Simulation summary

Task: estimate the DFT (r2SCAN) result for the (110) surface of RhNiAl2 (P4/mmm) (8.3 Å film).
Answer: D(E) averaged from about 0.2 eV below to about 0.2 eV above E_F 0.438 states/eV per atom

Q: What does DFT (PBEsol) give for a (110)-oriented surface of NiPtFe2 (Pmmm, orthorhombic) (8.5 Å film)?
A: The D(E) averaged from about 0.2 eV below to about 0.2 eV above E_F is 0.887 states/eV per atom, the spin polarisation of the electronic states near the Fermi level is -58.85 % and the largest on-site spin moment is 2.850 μB.

Task: estimate the PBE+rVV10L result for HfSTe (P3m1, trigonal).
Answer: D(E) averaged from about 0.2 eV below to about 0.2 eV above E_F 0.230 states/eV per atom and Fermi-surface average of v_F 3.913 10⁵ m/s

Task: estimate the DFT (PBEsol) result for a (11-20)-oriented surface of NbTiZrN3 (P3m1, trigonal) (7.7 Å film).
Answer: D(E) averaged from about 0.2 eV below to about 0.2 eV above E_F 0.503 states/eV per atom

Task: estimate the DFT (PBEsol) result for a (111)-oriented surface of L12 Co3Ti (Pm-3m, cubic) (8.2 Å film).
Answer: D(E) averaged from about 0.2 eV below to about 0.2 eV above E_F 1.064 states/eV per atom, spin polarisation of the electronic states near the Fermi level -52.36 % and largest on-site spin moment 1.296 μB

Q: What does DFT (PBEsol) give for a film with its surfaces parallel to the (001) planes of AlMnGe (about 12 Å thick, with Ga for the outermost Al)?
A: The D(E) averaged from about 0.2 eV below to about 0.2 eV above E_F is 0.510 states/eV per atom, the spin polarisation of the electronic states near the Fermi level is -12.14 % and the largest on-site spin moment is 2.072 μB.

Q: What does revPBE+D3(BJ) give for the (110) surface of β-brass (CuZn) (Pm-3m) (10.5 Å film)?
A: The D(E) averaged from about 0.2 eV below to about 0.2 eV above E_F is 0.361 states/eV per atom.

Q: What does revPBE give for PdCoFe2 (P4/mmm, tetragonal)?
A: The D(E) averaged from about 0.2 eV below to about 0.2 eV above E_F is 0.654 states/eV per atom, the Fermi-surface average of v_F is 3.623 10⁵ m/s, the spin polarisation of the electronic states near the Fermi level is -58.66 % and the largest on-site spin moment is 2.851 μB.

Q: What does DFT-LDA give for an ultrathin sheet of 2H-TaS2 (1 layer)?
A: The D(E) averaged from about 0.2 eV below to about 0.2 eV above E_F is 0.759 states/eV per atom.

Task: estimate the DFT (PBEsol) result for the (110) surface of LaB6 (Pm-3m) (11.7 Å film).
Answer: D(E) averaged from about 0.2 eV below to about 0.2 eV above E_F 0.210 states/eV per atom

Task: estimate the DFT (r2SCAN) result for a (001)-oriented surface of Pt (5.9 Å film).
Answer: D(E) averaged from about 0.2 eV below to about 0.2 eV above E_F 1.654 states/eV per atom

Task: estimate the DFT (PBE) result for a (010)-oriented surface of VMnP2 (Pmn21, orthorhombic) (10.6 Å film) (remark: doubtful).
Answer: D(E) averaged from about 0.2 eV below to about 0.2 eV above E_F 0.834 states/eV per atom

Task: estimate the DFT (PBEsol) result for a (101)-oriented surface of Sm2O2Te (I4/mmm, tetragonal) (3.8 Å film).
Answer: D(E) averaged from about 0.2 eV below to about 0.2 eV above E_F 3.189 states/eV per atom, spin polarisation of the electronic states near the Fermi level 96.62 % and largest on-site spin moment 5.141 μB

Task: estimate the LDA+SOC result for an ultrathin sheet of SnHfTe3S (Pm, monoclinic) (2 layers) (remark: doubtful).
Answer: D(E) averaged from about 0.2 eV below to about 0.2 eV above E_F 0.285 states/eV per atom

Task: estimate the r2SCAN+D3(BJ) result for an ultrathin sheet of SnHfSe2Te2 (Pm, monoclinic) (1 layer).
Answer: D(E) averaged from about 0.2 eV below to about 0.2 eV above E_F 0.163 states/eV per atom

Task: estimate the DFT (PBE) result for hexagonal close-packed Zn.
Answer: D(E) averaged from about 0.2 eV below to about 0.2 eV above E_F 0.198 states/eV per atom and Fermi-surface average of v_F 13.75 10⁵ m/s

Q: What does DFT-LDA give for the (110) surface of Ti3MoCo2 (Fmm2) (4.3 Å film)?
A: The D(E) averaged from about 0.2 eV below to about 0.2 eV above E_F is 1.196 states/eV per atom.

Task: estimate the DFT (PBEsol) result for the (110) surface of HfTiC2 (P4/mmm) (6.7 Å film).
Answer: D(E) averaged from about 0.2 eV below to about 0.2 eV above E_F 0.207 states/eV per atom

Task: estimate the RPBE result for a (010)-oriented surface of In2Cu (C2/m, monoclinic) (8.6 Å film) (remark: doubtful).
Answer: D(E) averaged from about 0.2 eV below to about 0.2 eV above E_F 0.499 states/eV per atom

Task: estimate the DFT-LDA result for a (110)-oriented surface of AlCdCuMn (P4mm, tetragonal) (4.0 Å film).
Answer: D(E) averaged from about 0.2 eV below to about 0.2 eV above E_F 0.793 states/eV per atom, spin polarisation of the electronic states near the Fermi level -27.87 % and largest on-site spin moment 3.723 μB

Q: What does DFT (PBEsol) give for TiNiSi4 (P4/mmm)?
A: The D(E) averaged from about 0.2 eV below to about 0.2 eV above E_F is 0.358 states/eV per atom, the isotropic shear modulus μ (Hill approximation) is 99.78 GPa, the modulus of elasticity (Hill average) is 244.7 GPa, the elastic stiffness constant C11 is 245.2 GPa, the elastic stiffness constant C12 is 92.19 GPa and the elastic stiffness constant C13 is 99.75 GPa.

Q: What does DFT (PBEsol) give for WCo (P-6m2)?
A: The D(E) averaged from about 0.2 eV below to about 0.2 eV above E_F is 1.046 states/eV per atom, the spin polarisation of the electronic states near the Fermi level is -13.65 % and the largest on-site spin moment is 0.421 μB.

Q: What does PBE+D3(BJ) give for VSnSe4 (C2/m)?
A: The D(E) averaged from about 0.2 eV below to about 0.2 eV above E_F is 0.589 states/eV per atom, the spin polarisation of the electronic states near the Fermi level is 40.46 % and the largest on-site spin moment is 0.943 μB.

Q: What does DFT (PBE) give for the (110) surface of NiCuSe2S2 (P2/m) (5.8 Å film)?
A: The D(E) averaged from about 0.2 eV below to about 0.2 eV above E_F is 0.599 states/eV per atom.